compound & space group & functional & result \\
\hline
tetragonal CrO₆PdSb & #102 & r2SCAN+U & average Pd Bader charge 1.60 e; average Cr Bader charge 1.95 e; average Sb Bader charge 3.09 e; average O Bader charge -1.11 e \\
trigonal F₆SnTl₂ & #164 & DFT-r2SCAN & average Tl Bader charge 0.92 e; average Sn Bader charge 2.81 e; average F Bader charge -0.77 e \\
orthorhombic N₄OSc₅ & #71 & DFT-r2SCAN & average Sc Bader charge 1.84 e; average O Bader charge -1.50 e; average N Bader charge -1.92 e \\
Cu6Au2Al & C2/m & DFT-r2SCAN & average Cu Bader charge 0.01 e; average Au Bader charge -0.93 e; average Al Bader charge 1.80 e \\
tetragonal Pd₉TaTi₂ & #123 & DFT-r2SCAN & average Ti Bader charge 1.53 e; average Ta Bader charge 1.60 e; average Pd Bader charge -0.52 e \\
monoclinic GeS₂Sr₂Te₂ & #11 & r2SCAN+rVV10 & average Sr Bader charge 1.54 e; average Ge Bader charge 0.88 e; average Te Bader charge -0.82 e; average S Bader charge -1.16 e \\
cubic Ba₂O₆PuSc & #225 & r2SCAN+U & average Ba Bader charge 1.58 e; average Sc Bader charge 2.10 e; average Pu Bader charge 2.56 e; average O Bader charge -1.30 e \\
GdOsRhSi2 & I-4m2 & DFT-r2SCAN & average Gd Bader charge 1.67 e; average Os Bader charge -1.63 e; average Rh Bader charge -1.03 e; average Si Bader charge 0.50 e \\
Sc6VO12 & R-3 & DFT-r2SCAN & average Sc Bader charge 2.11 e; average V Bader charge 2.42 e; average O Bader charge -1.26 e \\
K3TmBi2S6 & C2/m & r2SCAN+rVV10 & average K Bader charge 0.80 e; average Tm Bader charge 1.98 e; average Bi Bader charge 1.39 e; average S Bader charge -1.20 e \\
MgPdZn11 & C2/m & DFT-r2SCAN & average Mg Bader charge 1.61 e; average Pd Bader charge -0.90 e; average Zn Bader charge -0.06 e \\
monoclinic C₂H₄O₆P₂Sn₂ & #14 & r2SCAN+rVV10 & average Sn Bader charge 1.50 e; average H Bader charge 0.06 e; average C Bader charge -0.69 e; average P Bader charge 3.66 e; average O Bader charge -1.53 e \\